Simulation summary

[r2SCAN] SrFeOSe [Cmc21]: m_e* along a = 0.92 m_0, electron effective mass along [001] = 1.2 m_0, conduction-band effective mass along b = 2.0 m_0
[r2SCAN] Ag4Zn5Al2 [P2/m]: intensity reflection coefficient at 450 nm = 76 %, intensity reflection coefficient at 550 nm = 74 %, intensity reflection coefficient at 633 nm = 73 %, intensity reflection coefficient at 650 nm = 73 %